Calculated properties

Compound	Symmetry	System	Functional	Result	lab value
Li2SrGeS4	I-42m	-	r2SCAN meta-GGA	density 2.98 g/cm³; energy above competing phases -40 meV/atom; cohesive energy 4.02 eV/atom	density = 3.027 g/cm³ (tetragonal, X-ray density)
VGa$_3$Al$_6$	P6$_3$/m	nonmagnetic calculation	r2SCAN meta-GGA	density 4.07 g/cm³; cohesive energy 3.38 eV/atom; states at Fermi level 0.45 per eV per atom	-
Lu5Re2O12	C2/m	-	DFT (PBEsol)	density 10.20 g/cm³; states at Fermi level 0.22 per eV per atom	-
Nb$_3$IrB$_3$	Cmcm	-	DFT (PBE)	density 9.97 g/cm³; cohesive energy 7.45 eV/atom; states at Fermi level 0.31 per eV per atom	-
Rb$_2$OsO$_5$	P6$_3$/mmc	-	DFT (PBE)	density 4.39 g/cm³; energy above competing phases -76 meV/atom; cohesive energy 4.58 eV/atom	-
CaCoFe$_2$O$_6$	C2	-	r2SCAN meta-GGA	density 4.24 g/cm³; energy above competing phases 75 meV/atom; cohesive energy 5.14 eV/atom	-
KBiTi$_2$O$_6$	Pmma	-	DFT (PBEsol)	density 5.74 g/cm³	K0.5Bi0.5TiO3 (alloy, tetragonal, P4mm): density = 5.77 g/cm³ (ceramic, 298 K, X-ray density, powder XRD Rietveld)
lithium phosphide (Li$_3$P)	R3m	-	LAK	density 1.49 g/cm³	Li3P (Na3As type, P63/mmc): density = 1.43 g/cm³ (298 K)
Nb3Mn2FeB4	Pmmn	-	r2SCAN meta-GGA	density 7.12 g/cm³; energy above competing phases 39 meV/atom; cohesive energy 6.08 eV/atom; states at Fermi level 0.38 per eV per atom	-
V$_3$Mn$_3$BeSi$_2$	P$\bar{6}$2m	-	r2SCAN meta-GGA	density 5.62 g/cm³; cohesive energy 4.45 eV/atom; states at Fermi level 0.586 per eV per atom	-
(PBrCl$_2$)(POBr$_3$)	P$\bar{1}$	-	r²SCAN+D4	density 2.92 g/cm³	-
CsHgIrF$_6$	Imma	-	r2SCAN meta-GGA	density 6.51 g/cm³; energy above competing phases 65 meV/atom; cohesive energy 3.43 eV/atom	-